{"formula": "MgSn5", "sg": "No. 189", "xc": "PBEsol", "computed band-gap energy [eV]": 0.00}